| Formula | System | Theory | Remark | Cobalt 2p3/2 electron binding energy below the Fermi level after calibration against a single experimental peak [eV] |
|---|---|---|---|---|
| clean (0001) surface of cobalt | surface Co atom (bonded to 2 H and 9 Co; 0.1 Å above the adsorbate-free surface's top heavy atom) beside reacted CoCp2 (split into C10H8Co (on Co) and 2 × H (on Co)), coverage = 1.19/nm2 | r2SCAN ΔSCF on r2SCAN+rVV10 geometries | its lab check passed, but had no case like this; its calibration, in a metal, may not carry over; other products may be lower; about the mean of a spin-split line | 778.36 |